## B_Si at the a-Ti0.50Si0.50/Si contact (plane 4, site 4, 4 Si neighbours, sample 1)
r²SCAN (VASP, relaxed) results
segregation energy E_seg from the bulk: -0.575 eV
change in electron barrier height (ΔΦB,n): 0.527 eV
volume change on adding the dopant: -12.3 Å3